Computed values

According to DFT-r2SCAN, the (10-11) face of Co3Sn3Ge3IrTe6 [#148] (non-spin-polarized) has a work function of 4.6 eV.
At the DFT-r2SCAN level, MgZn3Sb4 (magnesium zinc antimonide) [#4] shows a volume per atom of 25 A^3/atom.